With r2SCAN molecular dynamics, we obtain for the recoil ejection of WCl from the surface of initially clean W(110) surface with Cl at a coverage of 10.6 × 10¹⁴ cm⁻² (T = 0 K, supercell area 0.85 nm², one trajectory following a 10.86 eV outward normal recoil of the whole WCl species, with its W atom 2.38 Å deeper than the topmost atom and 10 W–W bonds to the surface) a perpendicular kinetic energy E⊥ of WCl at 181.91 fs of 1.91 eV, a perpendicular kinetic energy E⊥ of WCl at 217.63 fs of 2.11 eV, a perpendicular kinetic energy E⊥ of WCl at 257.82 fs of 1.49 eV and a perpendicular kinetic energy E⊥ of WCl at 311.41 fs of 0.60 eV.